{"compound": "reaction SiN(CH3)2* → N(CH3)2* + Si* on Si-terminated hexagonal MoSi2(10-11)", "method": "optB88-vdW//rev-vdW-DF2", "remark": "not checked against measurements", "ΔE_rxn (species adsorbed separately) [eV]": 0.05}
{"compound": "AlN", "space_group": "P63mc", "system": "ordered alloy with Y on 1 of 2 Al sites, wurtzite structure, neutral AlYN2 cell of symmetry P3m1, Y fills whole (0001) planes, in tension along [0001], other stresses relaxed", "method": "DFT (r2SCAN)", "bond distance r_Y–N (bond with the largest elongation, ε_tensile = 0%) [Å]": 2.345, "bond distance r_Y–N (bond with the largest elongation, ε_tensile = 1%) [Å]": 2.353, "bond distance r_Y–N (bond with the largest elongation, ε_tensile = 2.5%) [Å]": 2.367, "bond distance r_Y–N (bond with the largest elongation, ε_tensile = 5%) [Å]": 2.398, "bond distance r_Y–N (bond with the largest elongation, ε_tensile = 7.5%) [Å]": 2.440, "bond distance r_Y–N (bond with the largest elongation, ε_tensile = 10%) [Å]": 2.496}
{"compound": "the gas-phase dissociation SiMe3(vinyl) → SiMe3 + C2H3", "method": "B2GP-PLYP-D3(BJ)//ωB97X-D3(BJ)", "remark": "not checked against measurements", "energy required to break the bond at T = 0 K [eV]": 4.26}
{"compound": "CH3CH2CH2* on Si-terminated Mo3Si(110)", "method": "rev-vdW-DF2", "remark": "this method missed its lab check", "formation energy w.r.t. CH4(g) + H2(g) [eV]": 1.26}
{"compound": "the gas-phase dissociation Al(nPr)Cl → AlCl + nPr", "method": "B2GP-PLYP-D3(BJ)//ωB97X-D3(BJ)", "remark": "not checked against measurements", "energy required to break the bond at T = 0 K [eV]": 1.28}
{"compound": "TiO2 in the α-PbO2 structure with 2 Ti replaced by In and 1 oxygen vacancy in a cell of 12 formula units", "system": "lowest in energy of the arrangements tried, cell shape and volume relaxed", "method": "HSE06 on r2SCAN+rVV10 geometries", "remark": "the same calculation in r2SCAN+rVV10 missed its lab check; the rutile cell can't hold a distortion that may lower it; these methods wrongly put other TiO2 phases below rutile; the α-PbO2-type cell's phonons weren't tested", "E − E_rutile [meV per formula unit]": -8.6}
{"compound": "4H-carborundum", "system": "Ni_Si center, 4H polytype, charge 0, spin 1, on the hexagonal site of Si, about Cs symmetry, nucleus: Ni with 4 C at 1.95 to 1.97 Å, part of the defect and with the most spin", "method": "DD-PBE0 on HSE06 geometries", "spin density integrated over the atom's Voronoi cell [electrons]": 1.128}
{"compound": "C", "space_group": "Fd-3m", "system": "interstitial Na, charge +1, no free-carrier scattering, 1e20 defects/cm³", "method": "HSE06 (partly with r2SCAN force constants) + T-matrix and Boltzmann transport", "remark": "the same calculation in r2SCAN missed its lab check on dopants that give free carriers; from a small supercell, whose images affect the defect strongly", "phononic thermal conductivity kph at 200 K [W/m·K]": 1450, "phononic thermal conductivity kph at 400 K [W/m·K]": 499, "phononic thermal conductivity kph at 600 K [W/m·K]": 390}